Computed values

Calculations on Cl11 Cs1 Nb4 [Pmma] with r²SCAN+rVV10 yield a spin polarisation of the current along its most favourable direction of 0.0 %, a largest altermagnetic band splitting of 0.00 eV and an avg. altermagnetic splitting ΔE_avg of 0.000 eV.
Calculations on K4 Pd1 S3 [Immm] with optB86b-vdW yield a computed electronic band gap of 0.24 eV.
With r2SCAN meta-GGA, we obtain for C1 Ge1 Mn3 [Pm-3m] a formation energy of -0.10 eV per atom.
With PBEsol, on the structure from HSE06, we obtain for C1 Mn1 N2 [P63/mmc] a PBEsol high-frequency dielectric constant of 7.15.